Simulation summary

PBEsol run on ordered Cs1.5Rb0.5CdPb (space group Pm), neutral cesium-site vacancy (site 3 of 3), 32-atom cell finished: net spin magnetic moment per cell = 0.999 Bohr magnetons, largest on-site spin moment = 0.052 Bohr magnetons
LDA run on Co3 Sn4 (space group R-3m) finished: density of states within about 0.2 eV of the Fermi energy = 0.850 states/eV per atom
r2SCAN run on Y2PdAu3Al4 (space group P-4m2), Fe substituting for Pd, 1 in 4 finished: substitution energy E_sub = 1.8 eV
HSE06 run on MgAg2InF7 weberite, substitutional cadmium on the indium site, 1 in 4 (remark: doubtful: it includes the strain energy of another functional's geometry) finished: substitution energy E_sub = 3.3 eV
HISS run on Ti2Sn (space group P63/mmc), Bi substituting for Ti (11-fold site), 1 in 24 finished: density of states within about 0.4 eV of the Fermi energy = 0.445 states/eV per atom
PET-OMat-S (machine-learned potential) run on VMo2C2 (space group R-3m), (11-20) surface, 5.9 Å film finished: surface energy γ = 2.8 J/m2
rVV10 run on BiCrS3 (space group P-1), Sn substituting for Bi, 1 in 6 (remark: doubtful: the moment doesn't fit the electron count, so bands are partly filled on this k-mesh) finished: net spin magnetic moment per cell = 17.21 Bohr magnetons, largest on-site spin moment = 2.832 Bohr magnetons
EAM (force field) run on Co3 Fe5 Ni1 Pd1 (space group Cm) finished: Θ_D (elastic) = 389.2 K
r2SCAN+D3(BJ)-ATM run on Ca4IrO6 (space group R-3c), Bi substituting for Ir, 1 in 4 finished: net spin magnetic moment per cell = 2 Bohr magnetons, largest on-site spin moment = 0.575 Bohr magnetons
HSE06 run on EuAgSeF, (101) film, about 11 Å thick (remark: doubtful) finished: theoretical energy band gap = 1.1 eV
LDA run on Li1 Rh4 Sn7 (space group Imma), far pair finished: density of states within about 0.4 eV of the Fermi energy = 0.439 states/eV per atom
LDA run on ordered CdS0.75Te0.25 (space group Cm) finished: average volume per atom = 26 Å3/atom
LDA run on ordered Si0.5Sn0.5 (space group P2/m), neutral tin interstitial, 24-atom cell finished: density of states within about 0.4 eV of the Fermi energy = 0.369 states/eV per atom
r2SCAN run on Ag1 Al5 Co4(110) surface (space group P4/mmm), 4.0 Å film finished: density of states within about 0.2 eV of the Fermi energy = 0.968 states/eV per atom
vdW-DF-cx run on Ca1 I3 Tl1 (space group P2_1/m), nanosheet, 3 layers finished: harmonic mean of the directional hole effective masses = 1.633 mₑ
rVV10 run on Ag2IrBr6 (space group R-3) finished: formation energy = -0.6 eV per atom
PBEsol+DMFT run on Mn1 O6 Pd2 (space group P-31m), neutral palladium-site vacancy, 27-atom cell finished: max. long-lived d moment (PM state) = 1.937 Bohr magnetons, instantaneous d-shell moment (maximum over sites) = 2.463 Bohr magnetons
rVV10 run on Hf2ZrSnS8 (space group C2/m), sheet, 1 layer finished: energy of cleavage = 0.4 J/m2
SOGGA run on Ca1 La4 Te5 (space group I4/m), neutral tellurium interstitial, 30-atom cell finished: density of states within about 0.4 eV of the Fermi energy = 0.546 states/eV per atom
PET-OMat-S (machine-learned potential) run on Ge1 La1 Rh1(001) surface (space group C2/m), 10.4 Å film finished: surface energy γ = 0.6 J/m2
r2SCAN+SOC run on Mg3 Pt1 Si2 Y3(10-10) surface (space group P-62m), 6.2 Å film finished: surface energy γ = 1.4 J/m2
PBEsol run on TaNb3W2C3 (space group P3m1), neutral W-on-Ta antisite, 36-atom cell, from the pure elements finished: E_form = 0.9 eV
HSE06 run on Zr3TiMoC5 (space group Cm) finished: density of states within about 0.4 eV of the Fermi energy = 0.173 states/eV per atom
r2SCAN run on Rh2 Ru1(11-20) surface (space group P-3m1), 4.0 Å film finished: surface energy γ = 2.7 J/m2
PBEsol run on Ag1 Te2 Zn1, thin film exposing the (110) face, about 9 Å thick, with Se for the outermost Te finished: mean nearest-neighbour distance = 2.509 Å, thickness t measured between outermost atomic centres = 7.164 Å, nearest-neighbor distance between a substituted site and the rest of the film = 2.362 Å
HISS run on Ga1 Ni1 Ta1(10-10) surface (space group P-62m), 10.9 Å film finished: density of states within about 0.2 eV of the Fermi energy = 0.602 states/eV per atom
r2SCAN+rVV10 run on Sr3Cu4As4 (space group P-3m1), La substituting for Sr (site 2 of 2), 1 in 9 finished: density of states within about 0.4 eV of the Fermi energy = 0.343 states/eV per atom
LDA run on Ga1 Rh4 Sc3 (space group R-3m), substitutional cadmium on the gallium site, 1 in 4 finished: density of states within about 0.4 eV of the Fermi energy = 0.323 states/eV per atom
r2SCAN run on Al4 Ni2 Rh1 Ru1 (space group P4/mmm), substitutional silver on the ruthenium site, 1 in 4 finished: density of states within about 0.4 eV of the Fermi energy = 0.431 states/eV per atom
r2SCAN run on Fe1 Hf2 Mn3 (space group P6_3/mmc) finished: formation energy = -0.1 eV per atom
r2SCAN+SOC run on Pd6CuBi (space group P4/mmm), Sb substituting for Bi, 1 in 4 finished: density of states within about 0.4 eV of the Fermi energy = 0.846 states/eV per atom
PBEsol run on Hf3 N2(10-11) surface (space group R-3c), 4.6 Å film finished: surface energy γ = 2.4 J/m2